Task: estimate the PBEsol result for ordered GaP0.25As0.25Sb0.5 (I-4).
Answer: bulk modulus B_0 63 GPa

Task: estimate the r2SCAN result for Al5In2Sb4As3 (R3m) (remark: without LO-TO splitting).
Answer: highest-frequency Γ mode without LO–TO splitting 369 cm-1

Task: estimate the r2SCAN result for Ga2CdTe2Se2 (C2).
Answer: mean atomic volume 29 Å^3/atom

Task: estimate the r2SCAN+rVV10 result for NiZn5O6 (C2/m) (+4.5% shear strain between [100] and [010]).
Answer: largest atomic spin magnetic moment 1.656 μ_B, E_strain 4.974 meV per atom and shear stress component 3.719 GPa

Q: What does HSE06 give for Zn3MnSe4 (P-43m)?
A: The magnetization M is 0.6 μB per atom.

Task: estimate the PBEsol+DMFT result for VRb2F4 (I4/mmm).
Answer: largest long-lived d-shell local moment in the paramagnetic state 2.982 μ_B and largest instantaneous d-shell magnetic moment 3.011 μ_B

Task: estimate the r2SCAN+D3(BJ) result for ZrOHI (R-3m).
Answer: lattice parameter a 3.642 Å, c-axis length 33.22 Å, mass density 6.139 g/cm3, average distance from each atom to its closest neighbor 2.321 Å, minimum first-shell distance around H 2.117 Å and maximum distance from H to its first-shell neighbors 2.330 Å

Q: What does r2SCAN give for PtRh2Hf3 (P4/mmm) (remark: doubtful)?
A: The c-axis length is 9.898 Å.

Task: estimate the MACE-MPA-0 (machine-learned potential) result for Ti2HfC2N (P3m1).
Answer: frequency of the lowest Γ-point optical mode (negative values denote imaginary frequencies) 131.5 cm-1

Q: What does LDA give for ScNaCs2H6 (Fm-3m)?
A: The hole eff. mass (directional harmonic avg.) is 0.862 m₀, the G_Hill is 16.94 GPa, the Hill-averaged Young's modulus is 41.13 GPa, the elastic stiffness coefficient c11 is 39.86 GPa and the elastic stiffness coefficient c12 is 16.03 GPa.

Task: estimate the r2SCAN result for YIn3GaN5 (R3m).
Answer: frequency of the lowest Γ-point optical mode (negative values denote imaginary frequencies) 39.64 cm-1

Task: estimate the MACE-MPA-0 (machine-learned potential) result for SnCuNiCo (Pmmm).
Answer: highest Γ-point phonon frequency of the simulation cell 242.4 cm-1 and alloy formation enthalpy from the P4/mmm parent compounds Ni2CuSn and Co2CuSn 1.491 meV per atom

Task: estimate the HSE06 result for ordered PbGe0.5Sn0.5 (Pmm2) (at 1.5 GPa).
Answer: mean atomic volume 34 Å^3/atom

Q: What does HISS give for ZnCuAgSiTe2Se2 (P1)?
A: The computed band gap is 2.2 eV.

Q: What does GFN1-xTB (tight binding) give for AlGa3NAs3 (Pm) (+0.5% biaxial strain in the (001) plane) (remark: without LO-TO splitting)?
A: The highest-frequency Γ mode without LO–TO splitting is 371 cm-1.

Task: estimate the PET-OMAD-S (machine-learned potential) result for ordered Sc0.5Ga0.5N (P2/m) (-1.2% biaxial strain in the (100) plane).
Answer: frequency of the lowest Γ-point optical mode (negative values denote imaginary frequencies) 110.5 cm-1